baddeleyite-type HfO2, O vacancy complexed with Hf-site In, charge +2, spin 1/2, on the O site with 3 Hf at a mean 2.08 Å, about C1 symmetry, nucleus: O with 2 Hf at 2.03 to 2.16 Å and 1 In at 2.12 Å, 2.67 Å from the atom with the most spin | r²SCAN on HSE06 geometries | ¹⁷O quadrupole coupling constant: -2.85 MHz | Voronoi spin population of the atom: 0.083 electrons
low-density a-InGaZnO4 (ρ = 5.53 g/cm³), Zn atom (bonded to 3 O; to 4 O without the defect; 1.82 Å from the defect) at an O vacancy (charge 0; the missing O was bonded to 2 Ga and 2 Zn; nearest metals Ga at 1.2 Å, Zn at 1.8 Å, Zn at 1.9 Å, Ga at 2.6 Å and Ga at 2.9 Å) | r²SCAN (remark: such values missed their lab check; a learned potential made the glass) | zinc-67 quadrupolar coupling C_Q: 15.3 MHz | quadrupole asymmetry parameter η: 0.83